Computed values

Calculations on MgAl$_2$O$_4$ (magnesium aluminum oxide) (space group Cmcm) with GAM yield an E − E(Fd$\bar{3}$m) of 137.6 meV atom⁻¹.